When the gas-phase reaction GaH3 → GaH2 + H is calculated with PBE0-D3(BJ) (remark: not checked against measurements), the bond dissociation energy at 298 K (as an enthalpy) is 323.8 kJ mol⁻¹ and the ΔrS(298 K, 1 bar) is 121 J/(mol K).
When the gas-phase reaction CuF2 → CuF + F is calculated with PBE0-D3(BJ), the bond dissociation energy at 298 K (as an enthalpy) is 366.4 kJ mol⁻¹ and the ΔrS(298 K, 1 bar) is 129 J/(mol K).
When the gas-phase reaction ScMe3 → ScMe2 + Me is calculated with CCSD(T)//PBE0-D3(BJ) (remark: not checked against measurements), the bond dissociation energy at 298 K (as an enthalpy) is 293.5 kJ mol⁻¹.
When the gas-phase reaction Cd(OH) → Cd + OH is calculated with PBE0-D3(BJ) (remark: not checked against measurements), the bond dissociation energy at 298 K (as an enthalpy) is 138.4 kJ mol⁻¹ and the ΔrS(298 K, 1 bar) is 90 J/(mol K).
When the gas-phase reaction MgCpF → MgCp + F is calculated with ωB97M(2)//PBE0-D3(BJ) (remark: not checked against measurements), the bond dissociation energy at 298 K (as an enthalpy) is 574.4 kJ mol⁻¹.
We ran ωB97M(2)//PBE0-D3(BJ) on the gas-phase reaction La(C5Me5)3 → La(C5Me5)2 + C5Me5 (remark: not checked against measurements; the functionals disagree widely) and found that its bond dissociation energy at 298 K (as an enthalpy) is 303.4 kJ mol⁻¹.
We ran ωB97M(2)//PBE0-D3(BJ) on the gas-phase reaction SbMe2(vinyl) → SbMe2 + vinyl (remark: not checked against measurements) and found that its bond dissociation energy at 298 K (as an enthalpy) is 289.4 kJ mol⁻¹.
We ran ωB97M-V//PBE0-D3(BJ) on the gas-phase reaction Rh(EtCp)(cod) → Rh(EtCp) + cod (cod: 1,5-cyclooctadiene) (remark: not checked against measurements; unsure, as CCSD(T) disagrees) and found that its bond dissociation energy at 298 K (as an enthalpy) is 340.0 kJ mol⁻¹, its free energy change ΔG for the reaction at 298 K, 1 bar is 270 kJ mol⁻¹, its free energy change ΔG for the reaction at 500 K, 1 bar is 222 kJ mol⁻¹ and its free energy change ΔG for the reaction at 700 K, 1 bar is 174 kJ mol⁻¹.
We ran r2SCAN-D4//PBE0-D3(BJ) on the gas-phase reaction Ru(PhEt)(chd) → Ru(PhEt) + chd (PhEt: ethylbenzene, chd: 1,3-cyclohexadiene) (remark: not checked against measurements) and found that its bond dissociation energy at 298 K (as an enthalpy) is 362.5 kJ mol⁻¹.
When the gas-phase reaction AuCl(NCMe) → AuCl + MeCN (NCMe: acetonitrile) is calculated with ωB97M(2)//PBE0-D3(BJ) (remark: this method missed its lab check), the bond dissociation energy at 298 K (as an enthalpy) is 181.7 kJ mol⁻¹.
We ran PBE0-D3(BJ) on the gas-phase reaction YCl2Br → YCl2 + Br (remark: not checked against measurements) and found that its bond dissociation energy at 298 K (as an enthalpy) is 444.7 kJ mol⁻¹ and its ΔrS(298 K, 1 bar) is 125 J/(mol K).
We ran PBE0-D3(BJ) on the gas-phase reaction Ni(CO)3(CNMe) → Ni(CO)2(CNMe) + CO (CNMe: methyl isocyanide) (remark: this method missed its lab check) and found that its bond dissociation energy at 298 K (as an enthalpy) is 111.0 kJ mol⁻¹ and its ΔrS(298 K, 1 bar) is 159 J/(mol K).
We ran ωB97M(2)//PBE0-D3(BJ) on the gas-phase reaction BF3(NHMe2) → BF3 + HNMe2 (remark: this method missed its lab check) and found that its bond dissociation energy at 298 K (as an enthalpy) is 119.7 kJ mol⁻¹.
We ran r2SCAN-D4//PBE0-D3(BJ) on the gas-phase reaction InCl(OiPr)2 → In(OiPr)2 + Cl (remark: not checked against measurements) and found that its bond dissociation energy at 298 K (as an enthalpy) is 361.2 kJ mol⁻¹.
When the gas-phase reaction WO2F2 → WOF2 + O is calculated with ωB97M-V//PBE0-D3(BJ) (remark: not checked against measurements), the bond dissociation energy at 298 K (as an enthalpy) is 661.2 kJ mol⁻¹, the free energy change ΔG for the reaction at 298 K, 1 bar is 617 kJ mol⁻¹, the free energy change ΔG for the reaction at 500 K, 1 bar is 586 kJ mol⁻¹ and the free energy change ΔG for the reaction at 700 K, 1 bar is 556 kJ mol⁻¹.
We ran PBE0-D3(BJ) on the gas-phase reaction Bi(iBu)Cl2 → BiCl2 + iBu (remark: not checked against measurements) and found that its bond dissociation energy at 298 K (as an enthalpy) is 200.4 kJ mol⁻¹ and its ΔrS(298 K, 1 bar) is 186 J/(mol K).